First-principles data

[harmonic transition-state theory on rev-vdW-DF2] the reaction CH2C(C)C(CH2)CH2* → CH2C(C)C(CH)CH2* + H* on Ru(10-15) (remark: this method missed its lab check on barriers): log10(kf/s⁻¹) at 200 °C = 5.8, log10(kf/s⁻¹) at 300 °C = 7.1, log10(kf/s⁻¹) at 400 °C = 8.0, 300 °C reverse rate constant per site at unit coverages, log10(k/s⁻¹) = 3.8